Relaxed structures from a DFT study of the reaction Si2Cl6 → SiCl3* + SiCl3* (dissociative adsorption; SiCl3 = trichlorosilyl) on bare amorphous InGaZnO4

They can include metastable forms, forms that only their symmetry keeps from distorting, and reference structures, such as a clean host or a free molecule. Many lattices were held, and may come from another functional. Learned potentials proposed many of the starting structures, and made any amorphous part.

A slab (6 Cl, 12 Ga, 6 H, 12 In, 51 O, 2 Si and 12 Zn atoms), relaxed in r2SCAN+rVV10 with the first 49 atoms held:
101
Lattice="10.829 0 0 0.3179 10.7511 0 0 0 30" pbc="T T F"
H 6.159 1.301 6.038
H 9.985 6.903 6
O 6.706 1.677 6.732
H 1.832 8.44 6.737
O 10.09 6.826 6.95
O 8.868 9.608 7.05
H 6.772 5.285 7.134
O 2.513 8.651 7.381
H 3.297 10.146 7.561
Zn 3.717 7.121 7.902
Zn 6.086 3.032 8.03
O 6.423 4.947 7.963
O 2.601 5.678 8.016
In 7.698 0.346 8.124
Zn 0.766 6.134 8.088
Ga 9.493 8.29 8.071
O 3.888 10.652 8.162
O 5.386 7.717 8.442
O 4.489 2.702 9.114
O 0.259 7.92 9.051
O 1.716 3.176 9.243
Zn 1.709 9.127 9.236
Ga 4.83 9.322 9.173
O 7.258 2.042 9.269
In 2.622 1.39 9.402
H 9.552 5.044 9.396
O 10.501 5.272 9.447
O 8.415 7.617 9.45
O 6.345 10.305 9.376
In 3.377 4.463 9.578
In 6.727 6.307 9.645
O 9.246 10.39 9.787
O 0.994 0.127 9.881
O 3.435 8.628 10.243
In 5.629 1.426 10.6
O 8.09 4.944 10.619
O 4.987 5.459 10.582
Ga 10.218 0.599 10.681
O 9.913 2.411 10.734
Zn 8.079 2.971 10.749
In 10.23 7.105 10.838
In 7.68 9.351 10.783
In 0.573 3.853 10.89
O 3.678 0.929 11.12
O 2.184 5.177 11.183
Zn 4.381 7.154 11.381
O 6.286 7.765 11.385
O 6.467 2.804 11.964
Zn 2.419 8.978 11.968
O 6.547 0.064 12.02
O 0.612 8.426 11.971
O 10.415 5.524 12.194
O 8.831 8.313 12.197
Zn 5.683 4.55 12.296
O 1.543 2.461 12.391
Ga 8.68 4.99 12.428
O 10.038 0.341 12.57
Ga 2.936 1.259 12.798
O 3.235 7.29 12.926
Ga 7.145 7.518 13.128
Ga 10.23 9.287 13.068
In 2.367 5.352 13.228
O 7.135 5.658 13.173
O 8.975 3.392 13.314
O 2.92 10.242 13.273
O 4.255 4.561 13.609
In 6.375 1.181 13.692
In 10.758 2.211 13.709
O 4.324 1.665 13.969
O 5.856 8.411 14.272
Zn 3.964 8.451 14.344
O 1.025 4.423 14.54
O 8.406 7.77 14.57
Ga 4.593 3.293 14.904
O 10.696 9.572 14.873
Zn 1.88 10.351 14.934
O 6.472 2.894 14.995
Ga 8.221 3.376 15.044
O 1.383 1.449 15.066
O 7.569 10.649 15.209
Zn 9.129 0.194 15.437
O 9.452 2.042 15.479
Ga 7.146 8.888 15.543
O 2.584 8.71 15.628
O 8.896 4.913 15.847
Ga 10.802 4.987 15.874
Zn 0.883 8.101 15.919
Ga 8.681 6.792 16.134
O 3.69 3.518 16.424
O 10.572 6.751 16.393
In 2.084 2.392 16.773
O 7.551 7.899 17.041
O 0.526 3.951 17.364
Cl 0.75 9.889 18.1
Cl 4.104 10.087 18.071
Si 2.086 0.411 18.465
Si 10.719 3.997 18.859
Cl 9.394 5.515 19.101
Cl 9.749 2.255 19.221
Cl 1.401 4.239 20.18
Cl 2.038 0.704 20.48

A slab (6 Cl, 12 Ga, 6 H, 12 In, 51 O, 2 Si and 12 Zn atoms), relaxed in r2SCAN+rVV10 with the first 49 atoms held:
101
Lattice="10.829 0 0 0.3179 10.7511 0 0 0 30" pbc="T T F"
H 6.159 1.301 6.038
H 9.985 6.903 6
O 6.706 1.677 6.732
H 1.832 8.44 6.737
O 10.09 6.826 6.95
O 8.868 9.608 7.05
H 6.772 5.285 7.134
O 2.513 8.651 7.381
H 3.297 10.146 7.561
Zn 3.717 7.121 7.902
Zn 6.086 3.032 8.03
O 6.423 4.947 7.963
O 2.601 5.678 8.016
In 7.698 0.346 8.124
Zn 0.766 6.134 8.088
Ga 9.493 8.29 8.071
O 3.888 10.652 8.162
O 5.386 7.717 8.442
O 4.489 2.702 9.114
O 0.259 7.92 9.051
O 1.716 3.176 9.243
Zn 1.709 9.127 9.236
Ga 4.83 9.322 9.173
O 7.258 2.042 9.269
In 2.622 1.39 9.402
H 9.552 5.044 9.396
O 10.501 5.272 9.447
O 8.415 7.617 9.45
O 6.345 10.305 9.376
In 3.377 4.463 9.578
In 6.727 6.307 9.645
O 9.246 10.39 9.787
O 0.994 0.127 9.881
O 3.435 8.628 10.243
In 5.629 1.426 10.6
O 8.09 4.944 10.619
O 4.987 5.459 10.582
Ga 10.218 0.599 10.681
O 9.913 2.411 10.734
Zn 8.079 2.971 10.749
In 10.23 7.105 10.838
In 7.68 9.351 10.783
In 0.573 3.853 10.89
O 3.678 0.929 11.12
O 2.184 5.177 11.183
Zn 4.381 7.154 11.381
O 6.286 7.765 11.385
O 6.467 2.804 11.964
Zn 2.419 8.978 11.968
O 6.548 0.065 12.019
O 0.612 8.427 11.969
O 10.415 5.523 12.195
O 8.832 8.312 12.196
Zn 5.683 4.551 12.298
O 1.544 2.462 12.391
Ga 8.679 4.99 12.428
O 10.039 0.342 12.568
Ga 2.937 1.26 12.798
O 3.234 7.289 12.926
Ga 7.144 7.519 13.128
Ga 10.229 9.288 13.066
In 2.368 5.35 13.227
O 7.135 5.659 13.172
O 8.974 3.391 13.313
O 2.92 10.243 13.271
O 4.255 4.558 13.611
In 6.378 1.186 13.689
In 10.757 2.21 13.706
O 4.326 1.663 13.968
Zn 3.962 8.448 14.346
O 5.854 8.416 14.27
O 1.026 4.425 14.542
O 8.402 7.775 14.569
Ga 4.59 3.289 14.906
O 10.696 9.574 14.87
Zn 1.88 10.351 14.93
O 6.471 2.896 14.994
Ga 8.221 3.376 15.044
O 1.383 1.45 15.063
O 7.571 10.655 15.21
Zn 9.132 0.195 15.442
O 9.453 2.044 15.48
Ga 7.143 8.895 15.54
O 2.582 8.71 15.628
O 8.89 4.918 15.84
Ga 10.795 4.995 15.867
Zn 0.879 8.104 15.918
Ga 8.673 6.797 16.135
O 3.686 3.514 16.426
O 10.566 6.756 16.389
In 2.068 2.403 16.771
O 7.542 7.905 17.039
O 0.514 3.964 17.362
Cl 0.682 9.915 18.055
Cl 4.04 10.094 18.097
Si 2.023 0.424 18.467
Si 10.694 4.011 18.852
Cl 9.385 5.543 19.091
Cl 9.697 2.281 19.198
Cl 1.369 4.229 20.185
Cl 1.93 0.697 20.483

A slab (6 Cl, 12 Ga, 6 H, 12 In, 51 O, 2 Si and 12 Zn atoms), relaxed in r2SCAN+rVV10 with the first 49 atoms held:
101
Lattice="10.829 0 0 0.3179 10.7511 0 0 0 30" pbc="T T F"
H 6.159 1.301 6.038
H 9.985 6.903 6
O 6.706 1.677 6.732
H 1.832 8.44 6.737
O 10.09 6.826 6.95
O 8.868 9.608 7.05
H 6.772 5.285 7.134
O 2.513 8.651 7.381
H 3.297 10.146 7.561
Zn 3.717 7.121 7.902
Zn 6.086 3.032 8.03
O 6.423 4.947 7.963
O 2.601 5.678 8.016
In 7.698 0.346 8.124
Zn 0.766 6.134 8.088
Ga 9.493 8.29 8.071
O 3.888 10.652 8.162
O 5.386 7.717 8.442
O 4.489 2.702 9.114
O 0.259 7.92 9.051
O 1.716 3.176 9.243
Zn 1.709 9.127 9.236
Ga 4.83 9.322 9.173
O 7.258 2.042 9.269
In 2.622 1.39 9.402
H 9.552 5.044 9.396
O 10.501 5.272 9.447
O 8.415 7.617 9.45
O 6.345 10.305 9.376
In 3.377 4.463 9.578
In 6.727 6.307 9.645
O 9.246 10.39 9.787
O 0.994 0.127 9.881
O 3.435 8.628 10.243
In 5.629 1.426 10.6
O 8.09 4.944 10.619
O 4.987 5.459 10.582
Ga 10.218 0.599 10.681
O 9.913 2.411 10.734
Zn 8.079 2.971 10.749
In 10.23 7.105 10.838
In 7.68 9.351 10.783
In 0.573 3.853 10.89
O 3.678 0.929 11.12
O 2.184 5.177 11.183
Zn 4.381 7.154 11.381
O 6.286 7.765 11.385
O 6.467 2.804 11.964
Zn 2.419 8.978 11.968
O 6.547 0.062 12.014
O 0.613 8.41 11.987
O 10.441 5.519 12.215
O 8.83 8.287 12.188
Zn 5.711 4.56 12.276
O 1.513 2.479 12.408
Ga 8.691 5.002 12.432
O 9.971 0.279 12.518
Ga 2.935 1.275 12.804
O 3.245 7.313 12.941
Ga 7.141 7.53 13.14
Ga 10.211 9.241 13.101
In 2.398 5.377 13.224
O 7.142 5.671 13.164
O 8.982 3.38 13.267
O 2.903 10.256 13.282
In 10.636 2.022 13.582
O 4.28 4.572 13.593
In 6.404 1.167 13.695
O 4.341 1.693 13.956
O 5.84 8.448 14.256
Zn 3.949 8.499 14.361
O 8.392 7.819 14.581
O 1.271 4.585 14.835
O 10.738 9.623 14.845
Ga 4.708 3.323 14.879
O 1.361 1.49 14.964
O 6.534 2.891 14.967
Ga 8.276 3.378 15.029
Zn 1.929 10.407 15.002
O 7.586 10.675 15.223
O 9.474 2.016 15.4
Ga 7.119 8.93 15.539
Zn 9.129 0.169 15.696
O 8.893 4.999 15.679
O 2.616 8.778 15.713
Zn 0.897 8.151 15.854
Ga 10.745 5.097 15.95
In 1.989 2.932 16.238
Ga 8.636 6.842 16.182
O 10.542 6.867 16.361
O 3.868 3.499 16.45
O 7.478 7.945 17.04
O 0.326 3.833 17.299
Cl 10.312 10.284 17.85
Cl 2.179 0.985 18.161
Cl 8.277 2.688 18.375
Si 10.198 3.525 18.645
Cl 9.334 5.526 18.773
Si 0.162 1.187 18.884
Cl 0.398 3.791 20.439
Cl 0.226 0.347 20.738

A slab (6 Cl, 12 Ga, 6 H, 12 In, 51 O, 2 Si and 12 Zn atoms), relaxed in r2SCAN+rVV10 with the first 49 atoms held:
101
Lattice="10.829 0 0 0.3179 10.7511 0 0 0 30" pbc="T T F"
H 6.159 1.301 6.038
H 9.985 6.903 6
O 6.706 1.677 6.732
H 1.832 8.44 6.737
O 10.09 6.826 6.95
O 8.868 9.608 7.05
H 6.772 5.285 7.134
O 2.513 8.651 7.381
H 3.297 10.146 7.561
Zn 3.717 7.121 7.902
Zn 6.086 3.032 8.03
O 6.423 4.947 7.963
O 2.601 5.678 8.016
In 7.698 0.346 8.124
Zn 0.766 6.134 8.088
Ga 9.493 8.29 8.071
O 3.888 10.652 8.162
O 5.386 7.717 8.442
O 4.489 2.702 9.114
O 0.259 7.92 9.051
O 1.716 3.176 9.243
Zn 1.709 9.127 9.236
Ga 4.83 9.322 9.173
O 7.258 2.042 9.269
In 2.622 1.39 9.402
H 9.552 5.044 9.396
O 10.501 5.272 9.447
O 8.415 7.617 9.45
O 6.345 10.305 9.376
In 3.377 4.463 9.578
In 6.727 6.307 9.645
O 9.246 10.39 9.787
O 0.994 0.127 9.881
O 3.435 8.628 10.243
In 5.629 1.426 10.6
O 8.09 4.944 10.619
O 4.987 5.459 10.582
Ga 10.218 0.599 10.681
O 9.913 2.411 10.734
Zn 8.079 2.971 10.749
In 10.23 7.105 10.838
In 7.68 9.351 10.783
In 0.573 3.853 10.89
O 3.678 0.929 11.12
O 2.184 5.177 11.183
Zn 4.381 7.154 11.381
O 6.286 7.765 11.385
O 6.467 2.804 11.964
Zn 2.419 8.978 11.968
O 6.566 0.065 12.022
O 0.621 8.373 12.047
O 10.438 5.507 12.211
O 8.838 8.272 12.153
O 1.515 2.467 12.347
Zn 5.72 4.569 12.282
Ga 8.693 4.988 12.445
O 9.978 0.237 12.522
Ga 2.937 1.273 12.832
O 3.265 7.318 12.942
Ga 7.153 7.542 13.119
Ga 10.193 9.203 13.141
In 2.419 5.394 13.219
O 7.156 5.69 13.175
O 8.968 3.364 13.281
O 2.96 10.225 13.288
In 10.635 2.016 13.518
O 4.298 4.583 13.608
In 6.448 1.211 13.68
O 4.379 1.705 13.941
O 5.864 8.437 14.26
Zn 3.962 8.526 14.338
O 8.464 7.929 14.521
O 1.461 1.486 14.797
Ga 4.74 3.325 14.884
O 1.313 4.648 14.856
O 10.75 9.599 14.905
O 6.576 2.92 14.97
Zn 1.906 10.383 14.974
Ga 8.336 3.374 15.096
O 7.589 10.71 15.25
O 9.54 1.978 15.356
O 8.973 5.082 15.549
Ga 7.127 8.962 15.524
Zn 9.146 0.159 15.685
O 2.615 8.76 15.706
Zn 0.926 8.096 15.913
Ga 10.788 5.082 16.012
In 1.991 2.919 16.145
Ga 8.698 6.895 16.062
O 3.874 3.451 16.447
O 10.556 6.848 16.515
O 7.52 7.921 16.982
O 0.292 3.685 17.227
Cl 2.106 0.791 17.845
Cl 8.282 3.266 17.831
Cl 10.096 10.47 18.099
Si 10.221 3.302 18.686
Si 0.301 1.132 18.962
Cl 10.702 5.109 19.567
Cl 9.291 2.523 20.577
Cl 0.872 0.297 20.711

A slab (6 Cl, 12 Ga, 6 H, 12 In, 51 O, 2 Si and 12 Zn atoms), relaxed in r2SCAN+rVV10 with the first 49 atoms held:
101
Lattice="10.829 0 0 0.3179 10.7511 0 0 0 30" pbc="T T F"
H 6.159 1.301 6.038
H 9.985 6.903 6
O 6.706 1.677 6.732
H 1.832 8.44 6.737
O 10.09 6.826 6.95
O 8.868 9.608 7.05
H 6.772 5.285 7.134
O 2.513 8.651 7.381
H 3.297 10.146 7.561
Zn 3.717 7.121 7.902
Zn 6.086 3.032 8.03
O 6.423 4.947 7.963
O 2.601 5.678 8.016
In 7.698 0.346 8.124
Zn 0.766 6.134 8.088
Ga 9.493 8.29 8.071
O 3.888 10.652 8.162
O 5.386 7.717 8.442
O 4.489 2.702 9.114
O 0.259 7.92 9.051
O 1.716 3.176 9.243
Zn 1.709 9.127 9.236
Ga 4.83 9.322 9.173
O 7.258 2.042 9.269
In 2.622 1.39 9.402
H 9.552 5.044 9.396
O 10.501 5.272 9.447
O 8.415 7.617 9.45
O 6.345 10.305 9.376
In 3.377 4.463 9.578
In 6.727 6.307 9.645
O 9.246 10.39 9.787
O 0.994 0.127 9.881
O 3.435 8.628 10.243
In 5.629 1.426 10.6
O 8.09 4.944 10.619
O 4.987 5.459 10.582
Ga 10.218 0.599 10.681
O 9.913 2.411 10.734
Zn 8.079 2.971 10.749
In 10.23 7.105 10.838
In 7.68 9.351 10.783
In 0.573 3.853 10.89
O 3.678 0.929 11.12
O 2.184 5.177 11.183
Zn 4.381 7.154 11.381
O 6.286 7.765 11.385
O 6.467 2.804 11.964
Zn 2.419 8.978 11.968
O 6.565 0.064 12.013
O 0.614 8.407 12
O 10.436 5.522 12.202
O 8.831 8.286 12.181
Zn 5.694 4.557 12.295
O 1.512 2.468 12.389
Ga 8.694 5.001 12.428
O 9.983 0.281 12.535
Ga 2.93 1.268 12.817
O 3.243 7.316 12.927
Ga 7.127 7.528 13.126
Ga 10.208 9.24 13.1
In 2.372 5.396 13.233
O 7.149 5.67 13.175
O 9.007 3.397 13.291
O 2.908 10.239 13.297
In 10.663 2.039 13.604
O 4.267 4.572 13.616
In 6.419 1.184 13.682
O 4.367 1.684 13.918
O 5.81 8.414 14.257
Zn 3.909 8.512 14.345
O 8.387 7.854 14.557
O 1.226 4.708 14.832
O 1.431 1.503 14.931
Ga 4.705 3.293 14.875
O 10.706 9.593 14.882
O 6.554 2.898 14.964
Ga 8.299 3.393 15.041
Zn 1.886 10.403 15.003
O 7.522 10.665 15.243
O 9.453 1.98 15.404
Ga 7.069 8.914 15.536
Zn 9.078 0.143 15.591
O 2.544 8.747 15.695
O 8.878 4.989 15.79
Zn 0.853 8.058 15.862
Ga 8.63 6.843 16.105
In 1.951 3.04 16.223
Ga 10.757 5.031 16.172
O 3.899 3.335 16.464
O 10.483 6.846 16.53
O 7.462 7.907 17.018
O 0.445 3.782 17.353
Cl 9.777 10.232 18.054
Cl 1.712 0.795 18.203
Cl 8.214 3.258 18.395
Si 10.735 0.704 19.175
Si 9.578 2.669 19.767
Cl 10.805 4.128 20.419
Cl 0.601 10.396 20.863
Cl 8.491 2 21.364

A slab (6 Cl, 12 Ga, 6 H, 12 In, 51 O, 2 Si and 12 Zn atoms), relaxed in r2SCAN+rVV10 with the first 49 atoms held:
101
Lattice="10.829 0 0 0.3179 10.7511 0 0 0 30" pbc="T T F"
H 6.159 1.301 6.038
H 9.985 6.903 6
O 6.706 1.677 6.732
H 1.831 8.44 6.737
O 10.09 6.826 6.95
O 8.868 9.608 7.05
H 6.772 5.285 7.134
O 2.513 8.651 7.381
H 3.297 10.146 7.561
Zn 3.717 7.121 7.902
Zn 6.086 3.032 8.03
O 6.423 4.947 7.963
O 2.601 5.678 8.016
In 7.698 0.346 8.124
Zn 0.766 6.134 8.088
Ga 9.493 8.29 8.071
O 3.888 10.652 8.162
O 5.386 7.717 8.442
O 4.489 2.702 9.114
O 0.259 7.92 9.051
O 1.716 3.176 9.243
Zn 1.709 9.127 9.236
Ga 4.83 9.322 9.173
O 7.258 2.042 9.269
In 2.622 1.39 9.402
H 9.552 5.044 9.396
O 10.501 5.272 9.447
O 6.345 10.305 9.376
O 8.415 7.617 9.45
In 3.377 4.463 9.578
In 6.727 6.307 9.645
O 9.246 10.389 9.787
O 0.994 0.127 9.881
O 3.435 8.629 10.243
In 5.629 1.426 10.6
O 8.09 4.944 10.619
O 4.987 5.459 10.582
Ga 10.218 0.599 10.681
O 9.913 2.411 10.734
Zn 8.079 2.971 10.749
In 10.23 7.105 10.838
In 7.68 9.351 10.783
In 0.573 3.853 10.89
O 3.678 0.929 11.12
O 2.184 5.177 11.183
Zn 4.381 7.154 11.381
O 6.287 7.765 11.385
O 6.467 2.804 11.964
Zn 2.419 8.977 11.968
O 6.547 0.062 12.013
O 0.613 8.411 11.986
O 10.44 5.518 12.215
O 8.83 8.287 12.187
Zn 5.71 4.561 12.277
O 1.512 2.477 12.408
Ga 8.69 5.002 12.434
O 9.968 0.28 12.518
Ga 2.934 1.274 12.804
O 3.244 7.312 12.94
Ga 7.142 7.531 13.14
Ga 10.211 9.241 13.101
In 2.397 5.376 13.224
O 7.141 5.672 13.164
O 8.979 3.381 13.269
O 2.902 10.255 13.283
In 10.634 2.022 13.582
O 4.28 4.575 13.595
In 6.405 1.168 13.694
O 4.341 1.693 13.954
O 5.84 8.45 14.254
Zn 3.95 8.494 14.362
O 8.393 7.819 14.58
O 1.269 4.582 14.833
O 10.738 9.621 14.845
Ga 4.706 3.322 14.878
O 1.358 1.487 14.963
O 6.532 2.891 14.967
Ga 8.274 3.376 15.032
Zn 1.924 10.403 15.001
O 7.586 10.676 15.221
O 9.473 2.015 15.4
Ga 7.119 8.931 15.537
Zn 9.13 0.168 15.694
O 8.89 4.997 15.682
O 2.615 8.773 15.71
Zn 0.899 8.141 15.848
Ga 10.743 5.092 15.949
In 1.988 2.928 16.236
Ga 8.636 6.842 16.182
O 3.866 3.499 16.45
O 10.541 6.863 16.357
O 7.478 7.945 17.039
O 0.324 3.828 17.297
Cl 10.303 10.277 17.85
Cl 2.169 0.98 18.164
Cl 8.274 2.692 18.368
Si 10.198 3.521 18.644
Cl 9.344 5.525 18.776
Si 0.152 1.181 18.884
Cl 0.401 3.779 20.439
Cl 0.216 0.337 20.736

A slab (6 Cl, 12 Ga, 6 H, 12 In, 51 O, 2 Si and 12 Zn atoms), relaxed in r2SCAN+rVV10 with the first 49 atoms held:
101
Lattice="10.829 0 0 0.3179 10.7511 0 0 0 30" pbc="T T F"
H 6.159 1.301 6.038
H 9.985 6.903 6
O 6.706 1.677 6.732
H 1.831 8.44 6.737
O 10.09 6.826 6.95
O 8.868 9.608 7.05
H 6.772 5.285 7.134
O 2.513 8.651 7.381
H 3.297 10.146 7.561
Zn 3.717 7.121 7.902
Zn 6.086 3.032 8.03
O 6.423 4.947 7.963
O 2.601 5.678 8.016
In 7.698 0.346 8.124
Zn 0.766 6.134 8.088
Ga 9.493 8.29 8.071
O 3.888 10.652 8.162
O 5.386 7.717 8.442
O 4.489 2.702 9.114
O 0.259 7.92 9.051
O 1.716 3.176 9.243
Zn 1.709 9.127 9.236
Ga 4.83 9.322 9.173
O 7.258 2.042 9.269
In 2.622 1.39 9.402
H 9.552 5.044 9.396
O 10.501 5.272 9.447
O 6.345 10.305 9.376
O 8.415 7.617 9.45
In 3.377 4.463 9.578
In 6.727 6.307 9.645
O 9.246 10.389 9.787
O 0.994 0.127 9.881
O 3.435 8.629 10.243
In 5.629 1.426 10.6
O 8.09 4.944 10.619
O 4.987 5.459 10.582
Ga 10.218 0.599 10.681
O 9.913 2.411 10.734
Zn 8.079 2.971 10.749
In 10.23 7.105 10.838
In 7.68 9.351 10.783
In 0.573 3.853 10.89
O 3.678 0.929 11.12
O 2.184 5.177 11.183
Zn 4.381 7.154 11.381
O 6.287 7.765 11.385
O 6.467 2.804 11.964
Zn 2.419 8.977 11.968
O 0.564 8.496 11.902
O 6.605 0.098 11.973
O 10.428 5.552 12.211
Zn 5.711 4.573 12.306
O 1.528 2.501 12.433
Ga 8.688 5.009 12.436
O 8.753 8.311 12.391
O 9.991 0.349 12.536
Ga 2.933 1.27 12.806
O 3.187 7.298 12.903
Ga 10.223 9.324 13.064
In 2.37 5.35 13.235
O 7.166 5.712 13.197
Ga 7.073 7.571 13.184
O 9.016 3.409 13.3
O 2.817 10.274 13.285
In 6.442 1.236 13.629
O 4.285 4.59 13.624
In 10.699 2.074 13.665
O 4.37 1.688 13.899
O 5.695 8.613 13.989
Zn 3.839 8.493 14.335
O 1.211 4.601 14.791
O 10.667 9.553 14.844
O 6.548 2.919 14.94
Ga 4.705 3.289 14.87
O 1.414 1.494 15.049
Ga 8.298 3.347 15.05
O 7.895 7.813 15.026
Zn 1.905 10.411 15.049
O 7.565 10.699 15.11
O 9.446 1.948 15.409
Ga 6.659 9.159 15.481
Zn 9.078 0.104 15.618
O 2.504 8.726 15.671
Zn 0.816 8.055 15.809
O 8.898 4.882 15.859
Ga 10.798 4.979 16.17
Ga 8.614 6.686 16.232
In 1.999 3.033 16.305
O 10.482 6.798 16.405
O 3.944 3.35 16.477
Cl 5.368 9.176 17.184
O 0.549 3.852 17.425
O 7.861 7.114 17.824
Cl 10.4 10.163 17.841
Cl 7.231 0.519 18.99
Si 8.307 7.596 19.269
Si 8.945 9.857 19.374
Cl 9.968 6.609 19.931
Cl 6.798 7.401 20.612
Cl 9.908 10.284 21.103

A slab (6 Cl, 12 Ga, 6 H, 12 In, 51 O, 2 Si and 12 Zn atoms), relaxed in r2SCAN+rVV10 with the first 49 atoms held:
101
Lattice="10.829 0 0 0.3179 10.7511 0 0 0 30" pbc="T T F"
H 6.159 1.301 6.038
H 9.985 6.903 6
O 6.706 1.677 6.732
H 1.831 8.44 6.737
O 10.09 6.826 6.95
O 8.868 9.608 7.05
H 6.772 5.285 7.134
O 2.513 8.651 7.381
H 3.297 10.146 7.561
Zn 3.717 7.121 7.902
Zn 6.086 3.032 8.03
O 6.423 4.947 7.963
O 2.601 5.678 8.016
In 7.698 0.346 8.124
Zn 0.766 6.134 8.088
Ga 9.493 8.29 8.071
O 3.888 10.652 8.162
O 5.386 7.717 8.442
O 4.489 2.702 9.114
O 0.259 7.92 9.051
O 1.716 3.176 9.243
Zn 1.709 9.127 9.236
Ga 4.83 9.322 9.173
O 7.258 2.042 9.269
In 2.622 1.39 9.402
H 9.552 5.044 9.396
O 10.501 5.272 9.447
O 6.345 10.305 9.376
O 8.415 7.617 9.45
In 3.377 4.463 9.578
In 6.727 6.307 9.645
O 9.246 10.389 9.787
O 0.994 0.127 9.881
O 3.435 8.629 10.243
In 5.629 1.426 10.6
O 8.09 4.944 10.619
O 4.987 5.459 10.582
Ga 10.218 0.599 10.681
O 9.913 2.411 10.734
Zn 8.079 2.971 10.749
In 10.23 7.105 10.838
In 7.68 9.351 10.783
In 0.573 3.853 10.89
O 3.678 0.929 11.12
O 2.184 5.177 11.183
Zn 4.381 7.154 11.381
O 6.287 7.765 11.385
O 6.467 2.804 11.964
Zn 2.419 8.977 11.968
O 6.557 0.061 12.013
O 0.612 8.394 12.031
O 10.447 5.525 12.212
O 8.831 8.285 12.177
Zn 5.71 4.561 12.277
O 1.517 2.472 12.377
Ga 8.697 5.017 12.421
O 9.985 0.261 12.531
Ga 2.932 1.267 12.816
O 3.25 7.311 12.936
Ga 7.143 7.536 13.129
Ga 10.2 9.226 13.137
O 8.991 3.384 13.225
In 2.385 5.385 13.23
O 7.151 5.677 13.172
O 2.92 10.237 13.293
In 10.652 2.029 13.565
O 4.276 4.575 13.592
In 6.417 1.162 13.692
O 4.362 1.687 13.932
O 5.847 8.439 14.258
Zn 3.944 8.512 14.343
O 8.429 7.857 14.553
O 1.421 1.496 14.895
Ga 4.724 3.313 14.857
O 1.266 4.622 14.853
O 10.721 9.606 14.916
O 6.553 2.891 14.951
Ga 8.288 3.394 14.975
Zn 1.892 10.394 14.998
O 7.579 10.674 15.241
O 9.468 2.023 15.356
Ga 7.121 8.927 15.538
Zn 9.129 0.185 15.678
O 8.9 5 15.663
O 2.585 8.749 15.69
Zn 0.903 8.058 15.874
Ga 10.742 5.021 16.051
Ga 8.66 6.842 16.114
In 2.021 2.948 16.212
O 3.92 3.422 16.446
O 10.535 6.812 16.471
O 7.489 7.9 17.01
O 0.322 3.657 17.256
Cl 1.97 0.753 17.992
Cl 9.489 0.236 18.136
Cl 9.269 4.915 18.837
Si 0.185 3.761 19.032
Si 0.241 1.344 19.075
Cl 2.063 4.686 19.113
Cl 0.419 0.334 20.815
Cl 10.802 3.68 21.172

A slab (6 Cl, 12 Ga, 6 H, 12 In, 51 O, 2 Si and 12 Zn atoms), relaxed in r2SCAN+rVV10 with the first 49 atoms held:
101
Lattice="10.829 0 0 0.3179 10.7511 0 0 0 30" pbc="T T F"
H 6.159 1.301 6.038
H 9.985 6.903 6
O 6.706 1.677 6.732
H 1.832 8.44 6.737
O 10.09 6.826 6.95
O 8.868 9.608 7.05
H 6.772 5.285 7.134
O 2.513 8.651 7.381
H 3.297 10.146 7.561
Zn 3.717 7.121 7.902
Zn 6.086 3.032 8.03
O 6.423 4.947 7.963
O 2.601 5.678 8.016
In 7.698 0.346 8.124
Zn 0.766 6.134 8.088
Ga 9.493 8.29 8.071
O 3.888 10.652 8.162
O 5.386 7.717 8.442
O 4.489 2.702 9.114
O 0.259 7.92 9.051
O 1.716 3.176 9.243
Zn 1.709 9.127 9.236
Ga 4.83 9.322 9.173
O 7.258 2.042 9.269
In 2.622 1.39 9.402
H 9.552 5.044 9.396
O 10.501 5.272 9.447
O 8.415 7.617 9.45
O 6.345 10.305 9.376
In 3.377 4.463 9.578
In 6.727 6.307 9.645
O 9.246 10.39 9.787
O 0.994 0.127 9.881
O 3.435 8.628 10.243
In 5.629 1.426 10.6
O 8.09 4.944 10.619
O 4.987 5.459 10.582
Ga 10.218 0.599 10.681
O 9.913 2.411 10.734
Zn 8.079 2.971 10.749
In 10.23 7.105 10.838
In 7.68 9.351 10.783
In 0.573 3.853 10.89
O 3.678 0.929 11.12
O 2.184 5.177 11.183
Zn 4.381 7.154 11.381
O 6.286 7.765 11.385
O 6.467 2.804 11.964
Zn 2.419 8.978 11.968
O 6.547 0.062 12.014
O 0.614 8.408 11.988
O 10.439 5.518 12.215
O 8.83 8.286 12.187
Zn 5.71 4.56 12.278
O 1.513 2.476 12.404
Ga 8.689 5.002 12.433
O 9.971 0.278 12.518
Ga 2.935 1.274 12.806
O 3.246 7.313 12.94
Ga 7.142 7.53 13.14
Ga 10.211 9.239 13.102
In 2.4 5.378 13.224
O 7.141 5.671 13.165
O 8.98 3.38 13.267
O 2.907 10.253 13.283
In 10.635 2.022 13.578
O 4.281 4.574 13.596
In 6.405 1.167 13.694
O 4.342 1.694 13.956
O 5.842 8.45 14.255
Zn 3.951 8.505 14.356
O 8.396 7.82 14.58
O 1.274 4.584 14.834
O 10.74 9.618 14.846
Ga 4.709 3.322 14.881
O 1.365 1.488 14.954
O 6.535 2.889 14.97
Ga 8.277 3.376 15.03
Zn 1.922 10.402 14.999
O 7.586 10.675 15.221
O 9.476 2.015 15.397
Ga 7.121 8.93 15.538
Zn 9.129 0.167 15.691
O 8.895 4.997 15.68
O 2.618 8.776 15.712
Ga 10.747 5.092 15.949
Zn 0.904 8.14 15.854
In 1.99 2.925 16.235
Ga 8.639 6.841 16.18
O 10.544 6.862 16.36
O 3.868 3.494 16.452
O 7.483 7.945 17.04
O 0.326 3.824 17.295
Cl 10.28 10.274 17.851
Cl 2.159 0.962 18.146
Cl 8.272 2.691 18.359
Si 10.197 3.516 18.639
Cl 9.346 5.52 18.776
Si 0.145 1.172 18.876
Cl 0.404 3.769 20.432
Cl 0.219 0.327 20.727
